DFT results

Q: What does r²SCAN+rVV10+SOC give for ordered Mg0.5Zn0.5PbTe2 (R3m, No. 160)?
A: The formation enthalpy is -0.43 eV/atom.

Task: estimate the SCAN+rVV10 result for Cd5HgS4Se2 (P-3m1) (remark: doubtful: it includes the strain energy of another functional's geometry).
Answer: formation enthalpy -0.55 eV/atom

Task: estimate the PET-OMat-S (machine-learned potential) result for TiIrRhAl6 (P4mm, No. 99).
Answer: formation enthalpy -0.48 eV/atom

Q: What does PBEsol give for PbZnSeTe (R3m, No. 160)?
A: The formation enthalpy is -0.33 eV/atom.

Q: What does HSE06+D3(BJ) give for SnGe5P6 (Cm, No. 8)?
A: The formation enthalpy is 0.03 eV/atom.

Q: What does PET-MAD-S 1.6 (machine-learned potential) give for BaAu2GeSe4 (I222, No. 23)?
A: The formation enthalpy is -0.81 eV/atom.

Task: estimate the PBEsol result for ZnAlAsS (R3m, No. 160).
Answer: formation enthalpy -0.62 eV/atom

Q: What does HSE06 give for Zn2Cd4Te5Se (Cm, No. 8)?
A: The formation enthalpy is -0.62 eV/atom.

Q: What does LDA give for ordered Rb0.5Na0.5TlBr0.5Cl1.5 (Pm, No. 6) (remark: doubtful: it includes the strain energy of another functional's geometry)?
A: The formation enthalpy is -1.45 eV/atom.

Q: What does HSE06 give for Mn3Si4 (I4/mmm, No. 139)?
A: The formation enthalpy is 0.33 eV/atom.

Q: What does r²SCAN+D3(BJ) give for BaSrMgMoO6 (F-43m)?
A: The formation enthalpy is -2.94 eV/atom.

Q: What does r²SCAN give for MgAlGaSnAs4 (I-4, No. 82)?
A: The formation enthalpy is -0.46 eV/atom.

Task: estimate the optB88-vdW result for Sr2ZnAsBi (Cmc21, No. 36) (remark: doubtful: it includes the strain energy of another functional's geometry).
Answer: formation enthalpy -0.88 eV/atom

Q: What does PBEsol give for ordered Cd0.25Zn0.75S (Amm2, No. 38)?
A: The formation enthalpy is -0.72 eV/atom.

Task: estimate the MACE-MPA-0+D3(BJ) (machine-learned potential) result for Zn2Sn2GeO8 (C2, No. 5).
Answer: formation enthalpy -1.73 eV/atom

Q: What does rev-vdW-DF2 give for LuCuSe2 (R-3m, No. 166)?
A: The formation enthalpy is -1.06 eV/atom.

Q: What does r²SCAN+SOC give for ordered Ba2As0.5P0.5 (P4/mmm, No. 123)?
A: The formation enthalpy is -1.07 eV/atom.

Q: What does LDA give for Li4SrP2 (R-3m, No. 166)?
A: The formation enthalpy is -0.92 eV/atom.

Task: estimate the SCAN result for ZnPdP (F-43m, No. 216).
Answer: formation enthalpy -0.22 eV/atom

Task: estimate the LDA result for Mg2Si2P3Bi (C2, No. 5) (remark: doubtful: it includes the strain energy of another functional's geometry).
Answer: formation enthalpy -0.24 eV/atom

Task: estimate the r²SCAN result for Y2PdAg (Fm-3m, No. 225).
Answer: formation enthalpy -0.61 eV/atom

Q: What does r²SCAN give for La2Ru3Fe (R-3m, No. 166) (remark: doubtful)?
A: The formation enthalpy is -0.10 eV/atom.

Q: What does PBEsol give for Rh2PdGa (I4/mmm, No. 139)?
A: The formation enthalpy is -0.29 eV/atom.

Q: What does SOGGA give for BaCd2AgSi (I4mm, No. 107)?
A: The formation enthalpy is -0.28 eV/atom.